the gas-phase protolysis PtF6 + CH3OH → Pt(CH3O)F5 + HF by ωB97X-D3(BJ) → Pt–F interatomic distance for the bond that reacts in the first reactant 1.82 angstrom, Mayer's bond order for the reacting platinum-fluorine bond in the first-listed reactant 0.93, Hirshfeld stockholder charge of the first reactant's platinum atom 1.05 e, length of the reacting H–O bond in the second reactant 0.96 angstrom, Mayer bond order of the reacting H-O bond in the second reactant 0.98
first-order saddle point on the gas-phase ligand-exchange pathway from PtF6 + SiH2I2 to PtF5I + SiH2FI, triplet pathway, step 2 of 2 by ωB97X-D3(BJ) → Pt–F separation for the bond that undergoes scission in the reaction 2.52 angstrom, Mayer bond order of the Pt–F bond broken in the reaction 0.09, Si–I separation for the bond that undergoes scission in the reaction 4.52 angstrom, Mayer bond order of the Si–I bond broken in the reaction 0.00, r_Pt–I (bond formed during the reaction) 2.80 angstrom, Mayer bond order of the Pt–I bond formed in the reaction 0.45